Calculated properties

We ran r²SCAN+rVV10 on the band of the symmetric C-H stretch of CH3 bonded to C (4 modes per cell) at the reacting site after the step Hf(NEtMe)4 → Hf(NEtMe)3* + NEtMe* on clean p(2×2)-reconstructed Si(100) surface with asymmetric dimers (1.2 nm² surface cell) (remark: the product may have lower forms) and found that its harmonic freq. (intensity-weighted avg.) is 3006 1/cm, its anharmonic wavenumber estimated from a Morse potential is 2876 1/cm and its harmonic frequency ω of the deuterated analog (D for H) is 2161 1/cm.